formula & space group & system & theory & remark & result \\
\hline
NbRuMo & P3m1 & - & LDA & - & density of states within about 0.2 eV of the Fermi level 1.202 states/eV per atom; mean Fermi velocity 3.894 10⁵ m/s \\
NbAu2 & P6/mmm & - & WC & - & density of states within about 0.2 eV of the Fermi level 0.322 states/eV per atom; mean Fermi velocity 6.020 10⁵ m/s \\
cubic ScNbFe$_{4}$ & F-43m, cubic & - & HSE06 & - & density of states within about 0.2 eV of the Fermi level 0.291 states/eV per atom; spin polarisation near the Fermi level 78.73 %; shear modulus (Hill average) 79.77 GPa; Young's modulus (Hill average) 199.0 GPa; elastic constant C11 232.5 GPa; elastic constant C12 80.48 GPa \\
monoclinic AgAuS$_{2}$ & C2/m, monoclinic & +2% [100] uniaxial strain & LDA (VWN) & - & density of states within about 0.2 eV of the Fermi level 0.119 states/eV per atom \\
rhombohedral Pd$_{3}$TeSe$_{5}$ & R3, rhombohedral & - & MGGAC & - & density of states within about 0.2 eV of the Fermi level 0.364 states/eV per atom \\
orthorhombic Mg$_{2}$CdAu$_{3}$Zn$_{2}$ & Immm, orthorhombic & - & PBEsol & - & density of states within about 0.2 eV of the Fermi level 0.271 states/eV per atom; shear modulus (Hill average) 29.56 GPa; Young's modulus (Hill average) 79.99 GPa; Poisson's ratio (Hill average) 0.353; longitudinal speed of sound in a polycrystal 3.463 km/s; transverse speed of sound in a polycrystal 1.650 km/s \\
orthorhombic Ba$_{2}$MgInZn$_{2}$Ga$_{4}$ & C222, orthorhombic & biaxial ε$_{∥}$ = -1.5%, (001) plane & PBEsol & doubtful & density of states within about 0.2 eV of the Fermi level 0.422 states/eV per atom \\
MoB3 & R-3m & +2.4% biaxial strain in the (0001) plane, other dimensions held & r²SCAN & - & density of states within about 0.2 eV of the Fermi level 0.120 states/eV per atom; energy relative to the unstrained cell 22.80 meV/atom; mean in-plane stress, positive in tension 15.77 GPa \\
orthorhombic ZnAg$_{3}$ & Pmmm, orthorhombic & at the lattice parameters of MgAg$_{3}$ & r²SCAN & - & density of states within about 0.2 eV of the Fermi level 0.285 states/eV per atom; mean Fermi velocity 11.72 10⁵ m/s; Drude plasma energy (mean over directions) 8.799 eV; resistivity times mean free path, ρλ (mean over directions) 8.899 10⁻¹⁶ Ω m² \\
orthorhombic V$_{6}$AlZn & Amm2, orthorhombic & - & r2SCAN+rVV10 & - & density of states within about 0.2 eV of the Fermi level 0.869 states/eV per atom \\
trigonal ZrNbS$_{3}$Te & P3m1, trigonal & - & rVV10 & - & density of states within about 0.2 eV of the Fermi level 0.626 states/eV per atom; shear modulus (Hill average) 16.76 GPa; Young's modulus (Hill average) 43.57 GPa; elastic constant C11 93.93 GPa; elastic constant C12 25.39 GPa; elastic constant C13 16.10 GPa \\
hexagonal SnSTe & P6$_{3}$mc, hexagonal & +2% [1-100] uniaxial strain & LDA & - & density of states within about 0.2 eV of the Fermi level 0.308 states/eV per atom \\